Computed values

## one Ta atom on free-standing monolayer h-BN with a 21.8° tilt boundary of pentagons and heptagons, with B-B bonds, where it lands from above
r2SCAN+rVV10 results
Bader charge of Ta: 1.19 e
Hirshfeld moment of Ta: 1.17 μB
net spin moment: 1 μB
shortest Ta-N distance: 1.96 Å
shortest Ta-B distance: 2.06 Å

## alpha-Al2O3, germanium on the aluminum site next to an interstitial hydrogen atom, charge -1, spin 1/2, about C3 symmetry, nucleus: Al with 6 O at 1.80 to 1.99 Å, 3.83 Å from the atom with the most spin, mean of 3 alike
HSE06 results
remark: the isotropic part lacks core polarization
isotropic ²⁷Al hyperfine coupling a: 3.88 MHz
axial ²⁷Al hyperfine coupling b (A∥ = a + 2b): 0.56 MHz

## cubic ZrN (Fm-3m, no. 225), randomly distributed substitutional Cl on N sites, defect-to-lattice-site ratio 12.0:100, corresponding to 24% of the nitrogen positions
PBEsol results
typical distance from Cl to the nearest Cl: 3.06 Å
typical distance from Cl to the nearest N: 3.19 Å
typical distance from Cl to the nearest Zr: 2.50 Å
typical distance from N to the nearest N: 3.21 Å
typical distance from N to the nearest Zr: 2.18 Å
typical distance from Zr to the nearest Zr: 3.00 Å

## the gas-phase reaction SiMe(OMe)3 + NH3 → Si(NH2)(OMe)3 + CH4
r2SCAN-D4//PBE0-D3(BJ) results
remark: not checked against measurements; the barrier from the reactants' complex may be much higher
activation enthalpy at 298 K (one step, from separated reactants): 191.1 kJ/mol

## amorphous HfO2 surface with OH at an areal density of 6.7 nm⁻², O atom (bonded to H and C, and to Hf of the surface) of intact adsorbed iPrOH, coverage 0.84 × 10¹⁴ cm⁻²
r2SCAN ΔSCF on r2SCAN+rVV10 geometries results
remark: its lab check passed, but had no case like this; one small patch, and a learned potential made the glass
core-level O 1s binding energy (from the vacuum level of the adsorbate-free surface, calibrated to one measured line): 537.83 eV
core-level O 1s binding-energy shift (relative to the substrate's own line): 3.48 eV
initial-state part of the O 1s shift (relative to the substrate's own line): 2.13 eV
final-state (screening) part of the O 1s shift (relative to the substrate's own line): 1.35 eV

## Gd-doped polar orthorhombic HfO2 (Pca2₁) with Gd on 6.25% of cation sites and charge-compensating vacancies on 1.56% of O sites, (111) film, in-plane biaxial strain -3%, a single quasi-random Hf30Gd2O63 configuration
r2SCAN+rVV10 results
density: 10.667 g/cm³
effective polar phonon frequency: 315 cm-1

## gaseous InMe(PH3), name: methyl(phosphine)indium
ωB97X-D3(BJ) results
In-C distance: 2.253 Å
In-P distance: 3.210 Å
C-In-P angle: 73 degrees

## gas-phase negative ion formation via e⁻ + CoFCl → CoCl + F⁻
ωB97M-V//ωB97X-D3(BJ) results
remark: not checked against measurements
thermochemical threshold energy at 0 K: 1.63 eV

## bare Cu(111), reaction Ru(EtCp)2 → C14H17Ru* + H* (by C-H scission; Ru(EtCp)2 = bis(ethylcyclopentadienyl)ruthenium) at a full inhibitor layer of iodoethane (bound by EtI → C2H5* + I*; 2.7 per nm²), less one molecule per cell,, 1.48 nm² cell, gas at 10 Pa
transition-state theory on rev-vdW-DF2//r2SCAN+rVV10 results
remark: not checked against measurements; an unconfirmed saddle; with estimated vibrations
Arrhenius activation energy of the reaction from the adsorbed state (250 °C): 0.91 eV
log10 of the rate constant of the reaction from the adsorbed state in s⁻¹ (250 °C): 5.1
log10 of the reverse rate constant in s⁻¹ (250 °C): 6.4
log10 of the reaction probability per collision (250 °C): -5.3

## CH on the nitrogen site in freestanding monolayer h-BN
dielectric-dependent range-separated hybrid r2SCAN results
most stable charge with Fermi level in mid gap: 0.00 e
only stable charge: 0.00 e

## monoclinic ZrO2, missing oxygen atom, minimum-energy configuration at every charge state
DD-r2SCAN results
remark: the supercell may bias an open shell's anisotropy; not checked against measurements
lowest principal value of the elastic dipole (positive if it expands the crystal) (charge +1, Fermi level at the valence band top): -4.1 eV
middle principal value of the elastic dipole (positive if it expands the crystal) (charge +1, Fermi level at the valence band top): -1.4 eV
highest principal value of the elastic dipole (positive if it expands the crystal) (charge +1, Fermi level at the valence band top): 0.2 eV

## 4H-SiC (P63mc, no. 186), boron on the silicon site next to a missing carbon atom, 4H polytype, charge 0, spin 1/2, on the hexagonal site of C and the quasi-cubic site of Si, about Cs symmetry, nucleus: C with 4 Si at 1.88 to 1.89 Å, 4.83 Å from the atom with the most spin, mean of 2 alike
r2SCAN on HSE06 geometries results
remark: in a test radical the isotropic part was over 25% off the all-electron value
isotropic ¹³C hyperfine coupling a: 29.2 MHz
axial ¹³C hyperfine coupling b (A∥ = a + 2b): 2.88 MHz